DFT results

Crystal	Case	Theory	Effective coordination number around Ba	Mean Ba bond length [Å]	Effective coordination number around Zr	Mean Zr bond length [Å]	Effective coordination number around O	Mean O bond length [Å]
Ba-substituted Pbca ZrO2 (antipolar orthorhombic), Ba/(all cations) = 3.12%, compensating O vacancy site fraction = 1.56%	ε_xx = ε_yy = +2% referred to the polar phase's (111) plane, this phase's own lowest-energy orientation, one SQS realization, Zr31BaO63	r²SCAN+rVV10	7.5	2.642	6.6	2.157	3.3	2.157